Computed values

- Rh4CoNiAl6 (space group C2/m): vdW-DF-cx electronic DOS in a window of about ±0.4 eV centered on the Fermi energy 0.450 states/eV per atom
- TiWS2Se2 (space group P-3m1): LDA electronic DOS in a window of about ±0.4 eV centered on the Fermi energy 0.307 states/eV per atom
- MnCo2Ni9 (space group P4/mmm): PBEsol electronic DOS in a window of about ±0.4 eV centered on the Fermi energy 1.252 states/eV per atom, near-EF spin polarization -54.56 %, maximum local spin moment 3.157 Bohr magnetons
- Fe3Pb4 (space group C2/m), on the lattice of Fe3Sn4: r2SCAN electronic DOS in a window of about ±0.4 eV centered on the Fermi energy 0.507 states/eV per atom, maximum local spin moment 2.706 Bohr magnetons
- Pb5Se5Te (space group C2/m): MS-PBEl electronic DOS in a window of about ±0.4 eV centered on the Fermi energy 0.560 states/eV per atom
- MnNi5Cu6 (space group Immm), at 9 GPa: r2SCAN+rVV10 electronic DOS in a window of about ±0.4 eV centered on the Fermi energy 0.815 states/eV per atom, near-EF spin polarization -40.60 %, maximum local spin moment 3.756 Bohr magnetons
- Sc4CSeS2 (space group P-1), +1.2% biaxial strain in the (001) plane: r2SCAN electronic DOS in a window of about ±0.4 eV centered on the Fermi energy 0.331 states/eV per atom, ΔE vs. the undeformed cell 3.358 meV per atom, ⟨σ∥⟩ (tension positive) 2.553 GPa
- In2Ga5PBi6 (space group R3m): r2SCAN electronic DOS in a window of about ±0.4 eV centered on the Fermi energy 0.120 states/eV per atom
- HfNi6Ge6 (space group P6/mmm), +1.5% biaxial strain in the (0001) plane: r2SCAN electronic DOS in a window of about ±0.4 eV centered on the Fermi energy 0.549 states/eV per atom, ΔE vs. the undeformed cell 5.369 meV per atom, ⟨σ∥⟩ (tension positive) 4.275 GPa
- Cu8InSn2 (space group C2/m): PBEsol electronic DOS in a window of about ±0.4 eV centered on the Fermi energy 0.297 states/eV per atom
- Cu4Sn2SeSTe4 (space group Cm), on the lattice of Cu4Ge2SeSTe4: r2SCAN electronic DOS in a window of about ±0.4 eV centered on the Fermi energy 0.188 states/eV per atom
- Ti7Fe4Co2 (space group C2/m), at 12 GPa: BEEF-vdW electronic DOS in a window of about ±0.4 eV centered on the Fermi energy 1.162 states/eV per atom, near-EF spin polarization -9.99 %, maximum local spin moment 0.711 Bohr magnetons
- Ir4Pt6Ni2CuAu3 (space group P1): HISS electronic DOS in a window of about ±0.4 eV centered on the Fermi energy 0.621 states/eV per atom
- Cu2SnTe3 (space group Cc), -3% uniaxial strain along [001]: LDA electronic DOS in a window of about ±0.4 eV centered on the Fermi energy 0.290 states/eV per atom
- HfZr5N6 (space group P-62m): PBEsol electronic DOS in a window of about ±0.4 eV centered on the Fermi energy 0.576 states/eV per atom, isotropic shear modulus μ (Hill approximation) 76.19 GPa, aggregate Young's modulus Y (VRH) 205.3 GPa, elastic constant C11 301.3 GPa, elastic constant C12 224.2 GPa, elastic constant C13 125.0 GPa
- Sc3As2Se (space group P63/mmc), +3% uniaxial strain along [0001], other dimensions held: PBEsol electronic DOS in a window of about ±0.4 eV centered on the Fermi energy 0.334 states/eV per atom, ΔE vs. the undeformed cell 8.400 meV per atom, σ_uniaxial (tensile > 0) 4.467 GPa
- Co4AsP3Se4 (space group Cm): PBEsol electronic DOS in a window of about ±0.4 eV centered on the Fermi energy 0.184 states/eV per atom
- BaAu2 (space group Imma), on the lattice of BaHg2: r2SCAN+SOC electronic DOS in a window of about ±0.4 eV centered on the Fermi energy 0.346 states/eV per atom
- hexagonal Laves phase Mn2Co3Ge (space group P63/mmc), -1.5% biaxial strain in the (11-20) plane, other dimensions held: PBEsol electronic DOS in a window of about ±0.4 eV centered on the Fermi energy 1.205 states/eV per atom, near-EF spin polarization -28.47 %, maximum local spin moment 3.235 Bohr magnetons, ΔE vs. the undeformed cell 6.113 meV per atom, ⟨σ∥⟩ (tension positive) -6.242 GPa
- ScZr2NbC4 (space group Cmmm): HSE06 electronic DOS in a window of about ±0.4 eV centered on the Fermi energy 0.112 states/eV per atom
- Ir6Al5Si (space group Cmmm): HSEsol electronic DOS in a window of about ±0.4 eV centered on the Fermi energy 0.407 states/eV per atom
- In3Bi6SbAs2 (space group C2/m): LDA electronic DOS in a window of about ±0.4 eV centered on the Fermi energy 0.559 states/eV per atom
- HfCuPb (space group Pnma), +2% biaxial strain in the (100) plane, other dimensions held: PBEsol electronic DOS in a window of about ±0.4 eV centered on the Fermi energy 0.540 states/eV per atom, ΔE vs. the undeformed cell 9.811 meV per atom, ⟨σ∥⟩ (tension positive) 4.088 GPa
- In2Al4N3P3 (space group P3m1), on the lattice of In2Al4N3As3: r2SCAN electronic DOS in a window of about ±0.4 eV centered on the Fermi energy 0.044 states/eV per atom